Simulation summary

formula & case & method & remark & electrostatic potential step ΔV at path length s = 0.27 Å (upper minus lower vacuum) [V] & electrostatic potential step ΔV at path length s = 0.55 Å (upper minus lower vacuum) [V] & electrostatic potential step ΔV at path length s = 0.86 Å (upper minus lower vacuum) [V] & electrostatic potential step ΔV at path length s = 1.18 Å (upper minus lower vacuum) [V] & electrostatic potential step ΔV at path length s = 1.46 Å (upper minus lower vacuum) [V] & electrostatic potential step ΔV at path length s = 1.74 Å (upper minus lower vacuum) [V] \\
\hline
monolayer CuLaP$_2$Se$_6$ in the CuInP$_2$S$_6$ structure & uniform polarization reversal at fixed lattice, starting with the dipole pointing up, s is the path length over all atoms & r2SCAN+rVV10 & not checked against measurements & 0.03 & 0.02 & -0.02 & -0.04 & -0.05 & 0.00 \\